DFT (r2SCAN) gives VCu3Ru5 (Imm2) a crystal density of 10.70 g/cm^3, a mean nearest-neighbour distance of 2.591 Å, a unit-cell parameter a of 3.623 Å, a lattice parameter b of 8.134 Å, a c lattice constant of 7.864 Å and a mean Ru–neighbor distance (12 nearest neighbors) of 2.631 Å.
hybrid DFT (HSE06) gives a neutral Zr monovacancy (16-fold site) in monoclinic Zr$_4$ZnO$_2$ (P2$_1$/m, No. 11) (28-atom cell, from the pure elements) (remark: doubtful: it includes the strain energy of another functional's geometry) a formation energy E$_f$ of 2.2 eV.
DFT (r2SCAN) predicts that neutral antisite Sn on the Te sublattice (3-fold site) in rhombohedral SnSTe (R3m, No. 160) (24-atom cell) has an average outward relaxation of the first-neighbor shell around the defect of 0.062 Å and a maximum atomic displacement in the host lattice of 0.230 Å.
DFT (r2SCAN) gives BaSr3S4 (P4/mmm) a unit-cell parameter a of 4.353 Å and a c lattice constant of 12.28 Å.